| formula | case | functional | remark | result |
|---|---|---|---|---|
| Ir(111)-(2×2)-O (θ = 1/4, fcc sites) | C atom (in CO; bonded to O, and to O and Ir of the surface) of reacted dicobalt hexacarbonyl tert-butylacetylene (split into C10H10Co2O4 (on Ir), CO (on Ir and O) and CO2 (with O from the slab, with no bond to the surface)), adsorption density 0.98 nm⁻² | RPBE ΔSCF on r2SCAN+rVV10 geometries | its lab check passed, but had no case like this; other products may be lower | binding energy Eb of the carbon 1s level with respect to the Fermi energy after calibration to one experimental line 286.11 eV |
| p(2×1)-O/Mo(110) (0.5 ML, threefold hollow) | C atom (bonded to 3 H and Si; one of 3 alike) of intact adsorbed SiMe3(OMe), adsorption density 0.89 nm⁻² | r2SCAN ΔSCF on r2SCAN+rVV10 geometries | its lab check passed, but had no case like this; at best metastable, as a reacted form is lower | binding energy Eb of the carbon 1s level with respect to the Fermi energy after calibration to one experimental line 284.14 eV |
| 2×1-reconstructed Si(100) slab with both atoms of every dimer singly H-terminated | C atom (in C2H5O; bonded to 2 H, O and C) of reacted MeCHO (turned into C2H5O (with H from the slab, on Si)), adsorption density 0.85 nm⁻² | r2SCAN ΔSCF on r2SCAN+rVV10 geometries | other products may be lower | C 1s core-level binding energy (CLBE, from the surface's pre-adsorption vacuum level, aligned to one measured peak) 290.89 eV |
| (101) face of alpha-cristobalite SiO₂ carrying 4.9 hydroxyls per square nanometre as single silanols | C atom (in C12H30HfN3; bonded to 2 H, N and C; one of 6 alike) of the adsorbed product of the step O-H* + Hf(NEt2)4 → O-Hf(NEt2)3* + HNEt2, adsorption density 0.61 nm⁻² | r2SCAN ΔSCF on r2SCAN+rVV10 geometries | its lab check passed, but had no case like this; the product may have lower forms | C 1s core-level binding energy (CLBE, from the surface's pre-adsorption vacuum level, aligned to one measured peak) 290.52 eV |
| Ru(0001)-(2×2) with 0.25 ML of O in hcp sites | C atom (in C3H7ClSi; bonded to 2 H, C and Si) of reacted Si(nPr)Cl3 (split into C3H7ClSi (on O and Ru) and 2 × Cl (on Ru)), adsorption density 0.99 nm⁻² | PBEsol ΔSCF on r2SCAN+rVV10 geometries | its lab check passed, but had no case like this; other products may be lower | binding energy Eb of the carbon 1s level with respect to the Fermi energy after calibration to one experimental line 283.79 eV |
| pristine Rh(111) | C atom (bonded to 3 H and N) of intact adsorbed MeNH2, adsorption density 1.01 nm⁻² | r2SCAN ΔSCF on r2SCAN+rVV10 geometries | its lab check passed, but had no case like this | binding energy Eb of the carbon 1s level with respect to the Fermi energy after calibration to one experimental line 285.73 eV |
| gaseous trimethoxy(phenyl)silane (SiPh(OMe)3) | C atom (bonded to 2 C and Si), gas phase, single molecule | RPBE ΔSCF on r2SCAN+rVV10 geometries | - | C 1s binding energy (referenced to the vacuum level, calibrated to one measured line) 289.52 eV; C 1s binding energy shift relative to C bonded to 4 H in gas-phase CH₄ -1.32 eV |
| hydroxylated m-HfO₂(-111) with terminal and bridging OH coverages of 2.3 and 2.3 nm⁻² | C atom (bonded to H and 2 C, and to Hf of the surface) of intact adsorbed MgCp2, adsorption density 0.76 nm⁻² | HSE06 ΔSCF on r2SCAN+rVV10 geometries | its lab check passed, but had no case like this; partly dissociated, with a bond stretched by over 18% | C 1s core-level binding energy (CLBE, from the surface's pre-adsorption vacuum level, aligned to one measured peak) 288.49 eV |
| β-Si₃N₄(0001) termination carrying 6.0 NH₂ + 6.0 NH per nm² | C atom (in C5H13O2Si; bonded to 3 H and O; 2.1 Å above the adsorbate-free surface's top heavy atom) of the adsorbed product of the step N-H* + Si(nPr)(OMe)3 → N-Si(nPr)(OMe)2* + MeOH, adsorption density 0.67 nm⁻² | r2SCAN ΔSCF on r2SCAN+rVV10 geometries | its lab check passed, but had no case like this; the product may have lower forms | C 1s core-level binding energy (CLBE, from the surface's pre-adsorption vacuum level, aligned to one measured peak) 290.63 eV |
| amorphous InGaZnO₄ with 6.9 OH groups/nm² | C atom (in C8H25N4Sn; bonded to 3 H and N; one of 8 alike) of reacted Sn(NMe2)4 (turned into C8H25N4Sn (with H from the slab, on Ga and O)), adsorption density 0.86 nm⁻² | r2SCAN ΔSCF on r2SCAN+rVV10 geometries | its lab check passed, but had no case like this; one small patch, and a learned potential made the glass; the surface is metastable, as it has a lower form; other products may be lower | C 1s core-level binding energy (CLBE, from the surface's pre-adsorption vacuum level, aligned to one measured peak) 290.77 eV |
| bare, unpassivated (001) surface of the C54 polymorph of TiSi₂ | C atom (bonded to 3 H and Si; one of 3 alike) of intact adsorbed SiMe3(NMe2), adsorption density 0.64 nm⁻² | r2SCAN ΔSCF on r2SCAN+rVV10 geometries | its lab check passed, but had no case like this; the thin slab distorts; the surface is metastable, as it has a lower form; a bond of the surface opens; the hole is probably overscreened in this small cell; a charge-transfer final state, so the main line may lie higher | binding energy Eb of the carbon 1s level with respect to the Fermi energy after calibration to one experimental line 285.59 eV |
| bare GaAs(110) | C atom (bonded to 3 H and O) of intact adsorbed MeOH, coverage 0.74 per nm² | HSE06 ΔSCF on r2SCAN+rVV10 geometries | its lab check passed, but had no case like this; less sure, as electrons probably drifted into a level that the hole pulls down | C 1s core-level binding energy (CLBE, from the surface's pre-adsorption vacuum level, aligned to one measured peak) 292.01 eV |